formula  symmetry  system  method  remark  result
Au_6 on fully CH3-terminated Si(111) (one CH3 on each top Si atom)  -  lowest-energy structure found, unreacted with the surface  DFT (PBEsol)  the same calculation in r2SCAN+rVV10 missed its lab check; may include a change of the surface itself  cluster binding energy per atom vs. separated adatoms on the surface (positive = bound) 1.83 eV
amorphous-phase InGaZnO4  -  Zn atom (neighbours O at 1.94, 1.98 and 2.06 Å; H at 1.72 and 1.74 Å; nearest metal Zn at 2.71 Å; 1.72 Å from the defect) at an O vacancy holding two H (charge +1; as two H on metals; the missing O was bonded to 1 Ga and 3 Zn; nearest metals Zn at 1.8 Å, Zn at 1.9 Å, Zn at 2.6 Å, Ga at 3.1 Å and In at 3.4 Å)  r2SCAN meta-GGA  a learned potential made the glass; the structure isn't a minimum in HSE06; this form is never the stable one in HSE06  Ns↑ − Ns↓ in the atom's PAW sphere -0.011 electrons; p-electron spin moment of the atom within its PAW sphere -0.001 electrons; d-projected spin population within the atomic PAW sphere 0.076 electrons
rock-salt MgO with 4 Be for Mg in 16 formula units  -  one quasi-random cell, (111) film clamped to the lattice of NbN, space group P1, pseudocubic axes a ≤ b ≤ c, single domain at 0 K and fixed strain  DFT-LDA  the same calculation in r2SCAN+rVV10 missed its lab check; the rock-salt cell is probably only metastable; the rock-salt cell is far from its ideal form; for one orientation of the dopants; r2SCAN+rVV10 misses the rise in permittivity seen in real (Be,Mg)O films  ⟨εs⟩ 12.2; out-of-plane ε(0) 12.4; εs along a 6.16; b-axis static dielectric constant 7.14; εc(0) 23.2
W  Im-3m  free-standing 3.01 nm thick (100) film, 19 atomic layers, 300 K, current along [011]  PBEsol + non-self-consistent spin-orbit coupling on rescaled r2SCAN geometries  not checked against measurements  ballistic electrical conductance per unit width with a rigid -0.2 eV shift of the Fermi level 20.1 G₀/nm; ballistic electrical conductance per unit width with a rigid -0.1 eV shift of the Fermi level 21.1 G₀/nm; ballistic electrical conductance per unit width with a rigid +0.1 eV shift of the Fermi level 21.8 G₀/nm; ballistic electrical conductance per unit width with a rigid +0.2 eV shift of the Fermi level 24.7 G₀/nm